Calculated properties

N2 Pb1 Si1 in R3m was studied in PBE+D3(BJ), where its lowest optical-branch frequency at the BZ center (negative for an imaginary mode) equals 118.5 1/cm, its mean electronic dielectric constant ε∞ equals 7.899 and its directionally averaged long-wavelength refractive index equals 2.811.
Within DFT-PBE, Li2 Nb2 O7 Zn1 in I4/mmm is found to have a lowest optical-branch frequency at the BZ center (negative for an imaginary mode) of -201.8 1/cm.
Al4 P1 Sb3 in Pmm2 (+2% biaxial strain parallel to (001)) was studied in DFT-PBEsol, where its lowest optical-branch frequency at the BZ center (negative for an imaginary mode) equals 59.51 1/cm.
Within PET-OMat-S (machine-learned potential), Ba1 Mg1 N4 Ta2 in I-4m2 is found to have a lowest optical-branch frequency at the BZ center (negative for an imaginary mode) of -285.5 1/cm.
Se2 Si1 in Ibam (+1.5% biaxial strain parallel to (100)) was studied in PBE+D3(BJ), where its lowest optical-branch frequency at the BZ center (negative for an imaginary mode) equals 55.37 1/cm, its mean electronic dielectric constant ε∞ equals 5.469 and its directionally averaged long-wavelength refractive index equals 2.339.
fluorite-type CoSi2 (at 12 GPa) was studied in PET-OMat-S (machine-learned potential), where its lowest optical-branch frequency at the BZ center (negative for an imaginary mode) equals 347.0 1/cm.
La1 O3 Sc1 in P3m1 was studied in DFT-r2SCAN, where its lowest optical-branch frequency at the BZ center (negative for an imaginary mode) equals 130.1 1/cm.
Within SevenNet-l3i5 (machine-learned potential), Br1 F1 Li1 in I4/mmm (remark: doubtful: it relaxed to a cell whose proportions differ from the given one's by over 8%) is found to have a lowest optical-branch frequency at the BZ center (negative for an imaginary mode) of -186.2 1/cm.
Within PET-MAD-S 1.6 (machine-learned potential), Cl6 Ge1 Sn1 Tl2 in P4/mmm is found to have a lowest optical-branch frequency at the BZ center (negative for an imaginary mode) of -134.7 1/cm.
Within r2SCAN+D3(BJ)-ATM, fluorite-type SrCl2 in Fm-3m is found to have a lowest optical-branch frequency at the BZ center (negative for an imaginary mode) of 144.5 1/cm, a mean electronic dielectric constant ε∞ of 2.787, a directionally averaged long-wavelength refractive index of 1.669 and a birefringence Δn (ne − no) of 0.000. Experimentally, it has an electronic permittivity of 2.72 (fluorite) and a refractive index of 1.65 (at 589 nm).
ZrGeO4 in Pmn21 was studied in MACE-MPA-0+D3(BJ) (machine-learned potential), where its lowest optical-branch frequency at the BZ center (negative for an imaginary mode) equals 97.03 1/cm.
C5 Ge3 W2 in I-4m2 was studied in PET-MAD-S 1.6 (machine-learned potential), where its lowest optical-branch frequency at the BZ center (negative for an imaginary mode) equals 59.92 1/cm.